First-principles data

formula & case & method & remark & result \\
\hline
amorphous In-Ga-O with In:Ga = 2:1 & O atom (bonded to 2 In and 1 Ga; to 3 In and 1 Ga without the defect; 2.55 Å from the defect) at interstitial H (charge -1; as H on metal; nearest metals In at 1.7 Å, In at 2.7 Å, In at 2.9 Å, In at 3.3 Å and In at 3.4 Å) & LAK on r2SCAN geometries & such values missed their lab check; a learned potential made the glass; usually not the lowest form at this charge; includes a lasting rearrangement of the glass & quadrupole coupling C_Q of ¹⁷O -4.53 MHz \\
amorphous In-Ga-Zn oxide (In:Ga:Zn = 2:3:1) & O atom (bonded to 1 In and 2 Ga at 1.83 to 2.12 Å), defect-free, quenched sample 3 & r2SCAN with semicore states & such values missed their lab check; a learned potential made the glass & quadrupole coupling C_Q of ¹⁷O 5.76 MHz \\
amorphous Ga-Zn-O with Ga:Zn = 1:1 & O atom (bonded to 2 Ga and 2 Zn; 3.65 Å from the defect) at interstitial H (charge -1; as a hydroxyl; nearest metals Zn at 2.4 Å, Ga at 2.5 Å, Ga at 2.6 Å, Zn at 2.7 Å and Ga at 3.0 Å) & r2SCAN meta-GGA & such values missed their lab check; a learned potential made the glass; metals trap two of the electrons; includes a lasting rearrangement of the glass & quadrupole coupling C_Q of ¹⁷O 2.17 MHz; field-gradient asymmetry η 0.66 \\
amorphous In-Ga-Zn-O (In:Ga:Zn = 1:2:1) & O atom (bonded to 2 In and 1 Zn; 2.93 Å from the defect) at an O vacancy holding one H (charge -1; as H on metal; the missing O was bonded to 2 In, 1 Ga and 1 Zn; nearest metals Zn at 1.9 Å, In at 2.3 Å, In at 2.3 Å, Ga at 2.5 Å and In at 3.4 Å) & HSE06 on r2SCAN geometries & such values missed their lab check; a learned potential made the glass; it may ionize in a larger cell; metals trap two of the electrons, and in HSE06 such forms are almost never as stable as charge +1 & quadrupole coupling C_Q of ¹⁷O 5.16 MHz \\
amorphous In-Ga-Zn-O (In:Ga:Zn = 2:1:3) & O atom (bonded to 2 In and 1 Zn; 3.69 Å from the defect) at interstitial H (charge -1; as a hydroxyl; nearest metals Ga at 2.3 Å, Zn at 2.6 Å, Ga at 2.6 Å, In at 2.8 Å and In at 2.8 Å) & LAK on r2SCAN geometries & such values missed their lab check; a learned potential made the glass; metals trap two of the electrons, and in HSE06 such forms are almost never as stable as charge +1; includes a lasting rearrangement of the glass & quadrupole coupling C_Q of ¹⁷O 3.96 MHz \\
amorphous Ga-Zn oxide (Ga:Zn = 1:2) & O atom (bonded to 2 Ga and 2 Zn at 1.86 to 2.45 Å), defect-free, quenched sample 4 & r2SCAN with semicore states & such values missed their lab check; a learned potential made the glass & quadrupole coupling C_Q of ¹⁷O -3.66 MHz \\
amorphous In-Ga-Zn-O (In:Ga:Zn = 5:1:6) & O atom (bonded to 4 In; 3.71 Å from the defect) at an O vacancy with one H 3.2 Å away (charge -1; as H on metal; the missing O was bonded to 1 In, 1 Ga and 1 Zn; the metals nearest to the vacant site are In at 1.7 Å, In at 2.0 Å, In at 2.3 Å, Zn at 2.3 Å and Zn at 3.7 Å) & LAK on r2SCAN geometries & such values missed their lab check; a learned potential made the glass; the structure isn't a minimum in HSE06; metals trap two of the electrons, and in HSE06 such forms are almost never as stable as charge +1 & quadrupole coupling C_Q of ¹⁷O -2.38 MHz \\
amorphous Ga-Zn-O with Ga:Zn = 5:1 & O atom (bonded to 3 Ga; 2.82 Å from the defect) at interstitial H (charge -1; as H on metal; nearest metals Ga at 1.6 Å, Zn at 2.2 Å, Zn at 2.8 Å, Ga at 2.9 Å and Ga at 3.0 Å) & r2SCAN meta-GGA & such values missed their lab check; a learned potential made the glass; usually not the lowest form at this charge & quadrupole coupling C_Q of ¹⁷O 5.80 MHz; field-gradient asymmetry η 0.10 \\
amorphous In-Ga-Zn-O (In:Ga:Zn = 1:3:2) & O atom (bonded to 2 Ga and 1 Zn; 2.88 Å from the defect) at interstitial H (charge -1; as H on metal; nearest metals Ga at 1.8 Å, In at 2.1 Å, Ga at 2.5 Å, Zn at 2.6 Å and Ga at 2.6 Å) & HSE06 on r2SCAN geometries & such values missed their lab check; a learned potential made the glass; usually not the lowest form at this charge & quadrupole coupling C_Q of ¹⁷O -4.59 MHz \\
amorphous In-Ga-O with In:Ga = 1:1 & O atom (bonded to 1 In and 2 Ga; 3.42 Å from the defect) at an O vacancy (charge 0; the missing O was bonded to 1 In and 2 Ga; nearest metals Ga at 1.5 Å, In at 1.6 Å, Ga at 2.6 Å, Ga at 3.3 Å and In at 3.4 Å) & LAK on r2SCAN geometries & such values missed their lab check; a learned potential made the glass & quadrupole coupling C_Q of ¹⁷O 2.64 MHz \\
amorphous In-Ga oxide (In:Ga = 3:1) & O atom (bonded to 3 In and 1 Ga; 3.78 Å from the defect) at an O vacancy (charge 0; the missing O was bonded to 3 In and 1 Ga; nearest metals In at 1.8 Å, In at 2.0 Å, Ga at 2.1 Å, In at 2.7 Å and Ga at 3.7 Å) & r2SCAN meta-GGA & such values missed their lab check; a learned potential made the glass; it may ionize in a larger cell & quadrupole coupling C_Q of ¹⁷O 1.89 MHz; field-gradient asymmetry η 0.36 \\
amorphous InGaZnO$_{4}$ cooled from the melt at 3 K/ps & O atom (bonded to 2 Ga and 1 Zn at 1.84 to 1.93 Å), defect-free, quenched sample 6 & r2SCAN with semicore states & such values missed their lab check; a learned potential made the glass & quadrupole coupling C_Q of ¹⁷O 5.17 MHz \\
amorphous In-Zn-O with In:Zn = 5:1 & O atom (bonded to 2 In and 1 Zn; to 3 In without the defect; 1.56 Å from the defect) at interstitial H (charge -1; as a hydroxyl; nearest metals In at 2.6 Å, In at 2.7 Å, In at 2.7 Å, In at 3.0 Å and In at 3.1 Å) & LAK on r2SCAN geometries & such values missed their lab check; a learned potential made the glass; it may ionize in a larger cell; metals trap two of the electrons, and in HSE06 such forms are almost never as stable as charge +1; includes a lasting rearrangement of the glass & quadrupole coupling C_Q of ¹⁷O 1.68 MHz \\
amorphous In-Ga-Zn-O (In:Ga:Zn = 2:1:1) & O atom (bonded to 2 In and 1 Ga; 2.55 Å from the defect) at an O vacancy with one H 2.1 Å away (charge -1; as H on metal; the missing O was bonded to 2 In and 1 Ga; the metals nearest to the vacant site are Ga at 1.5 Å, In at 1.7 Å, In at 2.3 Å, Ga at 3.8 Å and In at 3.9 Å) & HSE06 on r2SCAN geometries & such values missed their lab check; a learned potential made the glass; metals trap two of the electrons, and in HSE06 such forms are almost never as stable as charge +1 & quadrupole coupling C_Q of ¹⁷O 5.95 MHz \\
amorphous In-Zn-O with In:Zn = 1:2 & O atom (bonded to 1 In and 3 Zn at 1.93 to 2.22 Å), defect-free, quenched sample 3 & LAK on r2SCAN geometries & such values missed their lab check; a learned potential made the glass & quadrupole coupling C_Q of ¹⁷O -1.61 MHz \\
amorphous In-Ga-Zn-O (In:Ga:Zn = 1:4:1) & O atom (bonded to 1 In and 2 Ga; to 1 In, 1 Ga and 1 Zn without the defect; 1.41 Å from the defect) at interstitial H (charge -1; as a hydroxyl; nearest metals Ga at 2.3 Å, Ga at 2.5 Å, Ga at 2.5 Å, Ga at 2.9 Å and In at 3.3 Å) & LAK on r2SCAN geometries & such values missed their lab check; a learned potential made the glass; metals trap two of the electrons, and in HSE06 such forms are almost never as stable as charge +1; includes a lasting rearrangement of the glass & quadrupole coupling C_Q of ¹⁷O -2.92 MHz \\